Computed values

H-decorated O vacancy near the interface of amorphous Al2O3 on amorphous InGa3Zn2O8, 0.3 Å into the amorphous InGa3Zn2O8 from interface 1; r2SCAN (remark: one site in one model; one charge is only metastable; the glass itself may hold the carrier; the passivant doesn't stay bonded at the defect; its depth differs with its charge; the same calculation in HSE06 missed its lab check); transition level above valence band of amorphous InGa3Zn2O8 (+2/+1): -0.05 eV
V_O–2H complex near the interface of a-HfO2 on a-InGa3Zn2O8, 1.4 Å into the amorphous InGa3Zn2O8 from interface 1; HISS (remark: one site in one model; one charge is only metastable; the passivant doesn't stay bonded at the defect; includes a wider rearrangement of the stack; the same calculation in HSE06 missed its lab check); transition level above valence band of amorphous InGa3Zn2O8 (+4/+3): 5.88 eV; transition level above valence band of amorphous InGa3Zn2O8 (+2/+1): 6.61 eV